{"compound": "thermal ALD of RuAl on Al-terminated RuAl(100) from Ru(tmm)(CO)3, then Al(CH3)2Cl, then H2", "system": "doses: 10 Pa for 2 s then 100 Pa for 10 s then 100 Pa for 10 s, with 5 s purges, tmm: trimethylenemethane", "method": "a mean-field microkinetic model on rev-vdW-DF2 (worse than guessing on published processes)", "remark": "this model missed its lab check; growth from the precursor alone may be false; the model has no sink for the precursor's carbon, so any that stays limits growth; no growth of RuAl, with solid C favoured; that may be false, as this functional puts deposition too far uphill; not yet steady", "net Al growth per cycle (200 °C) [atoms/nm²]": 0.0059, "net Ru growth per cycle (200 °C) [atoms/nm²]": 0.00}
{"compound": "thermal ALD of CoAl on Al/Co-terminated CoAl(110) from Co(iPr-amd)2, then Al(C2H5)3", "system": "doses: 10 Pa for 2 s then 100 Pa for 10 s, with 5 s purges, iPr-amd: N,N'-diisopropylacetamidinate", "method": "a mean-field microkinetic model on r²SCAN+rVV10//rev-vdW-DF2 (worse than guessing on published processes)", "remark": "this model missed its lab check; the precursor already loosens a ligand as it lands; the model has no sink for the precursor's carbon, so any that stays limits growth; the precursor may be bound too weakly, as this method favours another spin; the slab's lower magnetic state isn't used; the cycles deposit an excess of the co-reactant's metal, with solid C favoured; the co-reactant alone keeps depositing its own metal", "net Al growth per cycle (400 °C) [atoms/nm²]": 44, "net Co growth per cycle (400 °C) [atoms/nm²]": 0.00}
{"compound": "thermal ALD of NiAl on Al/Ni-terminated NiAl(110) from Ni(EtCp)2, then Al(CH3)3, then H2", "system": "doses: 10 Pa for 2 s then 100 Pa for 10 s then 100 Pa for 10 s, with 5 s purges", "method": "a mean-field microkinetic model on RPBE//rev-vdW-DF2 (worse than guessing on published processes)", "remark": "this model missed its lab check; growth from the precursor alone may be false; the model has no sink for the precursor's carbon, so any that stays limits growth; no growth of NiAl, with solid C favoured; that may be false, as this functional puts deposition too far uphill; not yet steady", "net Al growth per cycle (300 °C) [atoms/nm²]": 0.00, "net Ni growth per cycle (300 °C) [atoms/nm²]": 0.00}
{"compound": "thermal ALD of CuAl2 on Al-terminated θ-CuAl2(001) from [Cu(Me-amd)]2, then Al(CH3)3, then H2", "system": "doses: 10 Pa for 2 s then 100 Pa for 10 s then 100 Pa for 10 s, with 5 s purges, Me-amd: N,N'-dimethylacetamidinate", "method": "a mean-field microkinetic model on RPBE//rev-vdW-DF2 (worse than guessing on published processes)", "remark": "this model missed its lab check; growth from the precursor alone may be false; the precursor already loosens a ligand as it lands; the model has no sink for the precursor's carbon, so any that stays limits growth; saturation is unsure, as dense layers rebuild the surface; no growth of CuAl2, with solid C favoured; that may be false, as this functional puts deposition too far uphill", "net Al growth per cycle (200 °C) [atoms/nm²]": 0.00, "net Cu growth per cycle (200 °C) [atoms/nm²]": 0.00}
{"compound": "thermal ALD of IrAl on Al/Ir-terminated IrAl(110) from Ir(C2H4)2Cp, then Al(N(CH3)2)3, then H2", "system": "doses: 10 Pa for 2 s then 100 Pa for 10 s then 100 Pa for 10 s, with 5 s purges", "method": "a mean-field microkinetic model on rev-vdW-DF2 (worse than guessing on published processes)", "remark": "this model missed its lab check; the model has no sink for the precursor's carbon, so any that stays limits growth; no growth of IrAl, with solid AlN favoured; that may be false, as this functional puts deposition too far uphill", "net Al growth per cycle (100 °C) [atoms/nm²]": 0.019, "net Ir growth per cycle (100 °C) [atoms/nm²]": 0.028}